Crystal	Symmetry	System	Functional	Remark	Result
Ga2IrPtSc4	R-3m	+1.6% biaxial strain in the (0001) plane, other dimensions held	GGA-PBE	-	theoretical band gap 0.0 eV
Sb2STe2	-	sheet, +1.5% biaxial strain in its plane	HSE06@PBE	doubtful: the k-points may have missed a band edge, or a crossing of bands	theoretical minimum direct band gap 1.313 eV
MoN2Zr	P-6m2	-	GGA-PBEsol	-	elastic constant C13 130.9 GPa; elastic constant C33 540.0 GPa; elastic constant C44 81.33 GPa; νH 0.373; longitudinal sound velocity vl (polycrystalline) 6.961 km/s; aggregate shear-wave velocity VS 3.131 km/s
ZnCl2	Pna21	-2.4% uniaxial strain along [010]	PBE0@PBE	-	theoretical minimum direct band gap 6.397 eV